Simulation summary

When YInN₂ in Cm is calculated with GGA-PBEsol, the volume is 13 Å³ per atom. We ran GGA-PBE on Mn3Fe3Sn2N2 in P-4m2 (+0.8% biaxial strain in the (100) plane) and found that its lattice constant c is 7.906 Å, its density is 8.199 g/cm³, its mean distance to the nearest neighbour is 2.118 Å, its shortest distance from Fe to its first shell of neighbours is 1.943 Å, its longest distance from Fe to its first shell of neighbours is 1.970 Å and its strain normal to the (100) plane is -0.603 %. When ordered Hf₀.₄Ti₀.₆N in I4/mmm (under uniaxial strain of +0.75% in the [100] direction) is calculated with r²SCAN, the density of states within about 0.2 eV of the Fermi level is 0.365 states/eV per atom. When MgSnTa₂O₈ in Amm2 is calculated with SevenNet-l3i5 (machine-learned potential) (remark: without LO-TO splitting), the highest zone-center phonon frequency is 856 cm⁻¹. When ordered In₀.₅Ga₀.₅Se₀.₅Te₀.₅ in R3m is calculated with PBE+D3(BJ), the formation energy is -0.4 eV per atom. We ran WC on Fe₃TlTe₃ in P6₃/m and found that its theoretical band gap is 0.0 eV. When ordered ZnSn₀.₅Ge₀.₅O₃ in R3 (biaxial ε∥ = +2.25%, (0001) plane) is calculated with GLLB-SC (remark: doubtful), the hole mass (harmonic mean over directions) is 3.525 m_e. When aluminum trichloride in C2/m is calculated with PBE+D3(BJ), the static dielectric constant is 6. We ran GGA-PBE on CuGaO2 in R3m (at 1.5 GPa) and found that its lattice constant a is 3.277 Å, its lattice constant c is 15.86 Å, its density is 5.579 g/cm³ and its mean distance to the nearest neighbour is 1.918 Å. Measurements on CuGaO2 (R-3m) at ambient pressure find a density of 6.034 g/cm³ (X-ray). When Nb6As5P in C2 is calculated with PET-OMAD-S (machine-learned potential) (remark: without LO-TO splitting), the highest zone-center phonon frequency is 349 cm⁻¹. We ran PBE+D3(BJ) on a 2D form of ordered Sb₂Se₁.₅Te₁.₅ (remark: doubtful) and found that its ionization potential is 4.9 eV. When KScTi₂O₆ in Pmm2 is calculated with LAK (remark: doubtful), the mean electron effective mass is 1.54 electron masses. When Cr2VWMn4 in R-3m (+1.5% biaxial strain in the (0001) plane) is calculated with revPBE, the density of states within about 0.2 eV of the Fermi level is 1.340 states/eV per atom. We ran MACE-MPA-0 (machine-learned potential) on ordered YSc₀.₅In₀.₅N₂ in R3m (under 4 GPa) and found that its volume is 13 Å³ per atom. We ran HSE06@PBE on ordered Mg₀.₇₅Cd₀.₂₅O in Pm3̄m (biaxial ε∥ = +1%, (001) plane) and found that its theoretical band gap is 2.5 eV. When Pb₂SrIrO₆ in Fm3̄m is calculated with revPBE, the density of states within about 0.2 eV of the Fermi level is 0.649 states/eV per atom. We ran r²SCAN on Al₃P₂As in I4̄m2 and found that its volume is 21 Å³ per atom. When InGaSe₂Te in P3m1 is calculated with r2SCAN+D3(BJ), the volume is 25 Å³ per atom. When ordered InTe₀.₂₅Se₀.₅S₀.₂₅ in Cm is calculated with r2SCAN+rVV10 (remark: doubtful: it includes the strain energy of another functional's geometry), the formation energy is -0.5 eV per atom. We ran HSE06 on Cs₂PdBr₃Cl in Amm2 and found that its theoretical band gap is 2.8 eV. When Bi₂TiFeO₆ in Amm2 (biaxial ε∥ = -4.5%, (001) plane) is calculated with rVV10+U, the net magnetic moment is 0.4 μB per atom. When Si5C3Ge2 in I-4m2 is calculated with GGA-PBE, the volume is 14 Å³ per atom. We ran GGA-PBE on ordered Hf₀.₂₅Zr₀.₇₅Se₂ in P4̄3m (remark: doubtful: it includes the strain energy of another functional's geometry) and found that its formation energy is -1.1 eV per atom. When BaPbSn2O6 in Amm2 is calculated with MACE-MPA-0 (machine-learned potential), the formation energy is -1.9 eV per atom. We ran rev-vdW-DF2 on PbSi5C5Sn in P3m1 (+0.8% biaxial strain in the (0001) plane) and found that its density of states within about 0.4 eV of the Fermi level is 0.135 states/eV per atom, its energy relative to the unstrained cell is 2.310 meV/atom and its mean in-plane stress, positive in tension is 3.393 GPa. When InAl3Sb4 in R3m is calculated with GGA-PBE, the theoretical band gap is 0.6 eV. When cubic Laves phase NbCo₂ is calculated with PET-OMat-S (machine-learned potential), the formation energy is -0.2 eV per atom. In experiments on it, the formation enthalpy is -13.7 kcal/mol (298 K). When YScIn₂N₄ in Pmm2 (uniaxial [100] strain of +1.6%, laterally clamped) is calculated with optB88-vdW, the hole mass (harmonic mean over directions) is 0.723 m_e, the energy relative to the unstrained cell is 3.379 meV/atom and the uniaxial stress, positive in tension is 5.051 GPa. We ran GGA-PBEsol on ordered HfSn₀.₅Ge₀.₅O₄ in Cmmm (biaxial ε∥ = +0.75%, (010) plane) and found that its mean electron effective mass is 0.32 electron masses. We ran SevenNet-l3i5 (machine-learned potential) on SrTiN2 in P-6m2 (remark: without LO-TO splitting) and found that its highest zone-center phonon frequency is 609 cm⁻¹. We ran GGA-PBE on ordered Ga₀.₇₅Al₀.₂₅P₀.₅Sb₀.₅ in Amm2 and found that its lowest optical phonon at the zone centre (negative if imaginary) is 49.50 cm⁻¹. When ordered MgS₀.₆Se₀.₂Te₀.₂ in Imm2 is calculated with r²SCAN, the volume is 25 Å³ per atom.